{"formula": "In-Ga-O in the amorphous phase (In:Ga at. ratio 2:1)", "case": "Ga atom (bonded to 4 O; 2.80 Å from the defect) at interstitial H (charge -1; as a hydroxyl; nearest metals In at 2.6 Å, In at 2.6 Å, Ga at 2.8 Å, Ga at 2.9 Å and In at 2.9 Å)", "xc": "r²SCAN", "remark": "such values missed their lab check; a learned potential made the glass; it may ionize in a larger cell; metals trap two of the electrons, and in HSE06 such forms are almost never as stable as charge +1; includes a lasting rearrangement of the glass", "C_Q(⁷¹Ga) [MHz]": -11.7, "η (EFG)": 0.89}
{"formula": "Ga-Zn-O in the amorphous phase (Ga:Zn at. ratio 1:1)", "case": "Ga atom (neighbours O at 1.79, 1.83, 1.89 and 1.99 Å; nearest metal Zn at 2.76 Å; 2.69 Å from the defect) at an O vacancy (charge +2; the missing O was bonded to 2 Ga and 1 Zn; nearest metals Ga at 1.8 Å, Zn at 2.5 Å, Ga at 2.6 Å, Ga at 2.7 Å and Ga at 3.4 Å)", "xc": "r²SCAN", "remark": "such values missed their lab check; a learned potential made the glass; includes a lasting rearrangement of the glass", "C_Q(⁷¹Ga) [MHz]": -17.3, "η (EFG)": 0.43}
{"formula": "amorphous 1:3:2 indium-gallium-zinc oxide", "case": "Ga atom (bonded to 4 O; 2.65 Å from the defect) at interstitial H (charge +1; as a hydroxyl; nearest metals Ga at 2.3 Å, Zn at 2.4 Å, Zn at 2.4 Å, Ga at 2.7 Å and Zn at 2.7 Å)", "xc": "r²SCAN", "remark": "such values missed their lab check; a learned potential made the glass", "C_Q(⁷¹Ga) [MHz]": -18.4, "η (EFG)": 0.43}
{"formula": "amorphous Ga-Zn oxide (Ga:Zn = 5:1)", "case": "Ga atom (bonded to 5 O; 3.97 Å from the defect) at interstitial H (charge -1; as a hydroxyl; nearest metals Ga at 2.4 Å, Ga at 2.5 Å, Ga at 2.6 Å, Ga at 3.1 Å and Ga at 3.2 Å)", "xc": "r²SCAN", "remark": "such values missed their lab check; a learned potential made the glass; metals trap two of the electrons; includes a lasting rearrangement of the glass", "C_Q(⁷¹Ga) [MHz]": 11.6, "η (EFG)": 0.65}
{"formula": "amorphous 2:1:1 indium-gallium-zinc oxide", "case": "Ga atom (bonded to 4 O; 2.84 Å from the defect) at interstitial H (charge -1; as H on metal; nearest metals Ga at 1.6 Å, In at 2.6 Å, Ga at 2.7 Å, Zn at 2.7 Å and Ga at 2.8 Å)", "xc": "r²SCAN", "remark": "such values missed their lab check; a learned potential made the glass; usually not the lowest form at this charge", "C_Q(⁷¹Ga) [MHz]": -18.8, "η (EFG)": 0.52}
{"formula": "In-Ga-O in the amorphous phase (In:Ga at. ratio 1:5)", "case": "Ga atom (bonded to 4 O at 1.81 to 1.87 Å) (the lower in coupling of 2 such), defect-free quenched configuration #6", "xc": "HSE06 on r2SCAN geometries", "remark": "such values missed their lab check; a learned potential made the glass", "C_Q(⁷¹Ga) [MHz]": -16.2}
{"formula": "amorphous 1:2:1 indium-gallium-zinc oxide", "case": "Ga atom (bonded to 4 O; 3.16 Å from the defect) at an O vacancy (charge +2; the missing O was bonded to 1 In and 2 Ga; nearest metals In at 2.4 Å, Ga at 2.4 Å, Zn at 2.7 Å, Zn at 2.8 Å and Zn at 3.0 Å)", "xc": "HSE06 on r2SCAN geometries", "remark": "such values missed their lab check; a learned potential made the glass; the sign means little, as η is near 1", "C_Q(⁷¹Ga) [MHz]": -10.7}
{"formula": "Ga-Zn-O in the amorphous phase (Ga:Zn at. ratio 2:1)", "case": "Ga atom (bonded to 4 O; 3.97 Å from the defect) at interstitial H (charge -1; as a hydroxyl; nearest metals Ga at 2.4 Å, Zn at 2.5 Å, Zn at 3.1 Å, Ga at 3.1 Å and Zn at 3.2 Å)", "xc": "LAK on r2SCAN geometries", "remark": "such values missed their lab check; a learned potential made the glass; it may ionize in a larger cell; metals trap two of the electrons", "C_Q(⁷¹Ga) [MHz]": 20.7}